DFT results

Task: estimate the r²SCAN result for orthorhombic WReP [#62].
Answer: ΔEf -0.11 eV/atom